Simulation summary

According to ωB97M-V//r2SCAN+rVV10, the reaction SiH3Cl(g) → SiH3* + Cl* (dissociative adsorption) at neighbouring atoms of two dimers in one row (bare Si and bare Si) on Si(001)-(2×1):H surface, apart from the reacting sites (2.36 nm² cell) (remark: r2SCAN+rVV10 missed its lab check on barriers) has an E$_a$ (relative to the adsorbed state) of 0.01 eV, a ΔE‡ measured from the infinitely separated reactants of -0.39 eV, a reverse reaction barrier of 2.49 eV and an energetic span δE, max(E$_j$ − E$_i$) with state j after state i of 0.01 eV.
According to optB88-vdW//r2SCAN+rVV10, the reaction O-H* + Ru(EtCp)(dmpd) → O-Ru(EtCp)* + Hdmpd (Ru(EtCp)(dmpd) = (2,4-dimethylpentadienyl)(ethylcyclopentadienyl)ruthenium) at a full inhibitor layer of acetic acid (bound by AcOH + OH* → C2H3O2* + H2O; 3.4 per nm²) on amorphous SiO$_2$ with 4.1 OH/nm² (1.45 nm² cell) (remark: not checked against measurements; crowded by its periodic images; from a constrained structure, not a true saddle; one patch of a glass that a learned potential made; the slab has a lower form) has an activation energy E$_a$ referenced to the adsorbed state of 1.72 eV.